DFT results

Q: What does r²SCANh give for fluorite-type LaH₂ in Fm-3m, No. 225?
A: The ΔH_f is -0.77 eV/atom.
Experiment gives it a formation enthalpy of -49.6 kcal/mol (dissociation pressure).